compound & functional & remark & result \\
\hline
a single Na adatom on bare β-Mo2N(001) & rev-vdW-DF2 & - & distance to the nearest N atom (at the easiest hop's saddle) 2.92 Å; height above the clean surface's outermost atom (at the easiest hop's saddle) 2.43 Å; Bader charge (at the easiest hop's saddle) 0.68 e; magnitude of its Hirshfeld spin moment (at the easiest hop's saddle) 0.00 μB \\
a single Ge adatom on bare GaN(10-10) & r2SCAN+rVV10 & a lower site may have been missed; the adatom is metastable, as it's lower once it enters or rearranges the surface & distance to the nearest N atom (at its lowest site) 1.96 Å; height above the clean surface's outermost atom (at its lowest site) 1.73 Å; Bader charge (at its lowest site) 0.50 e; magnitude of its Hirshfeld spin moment (at its lowest site) 0.00 μB \\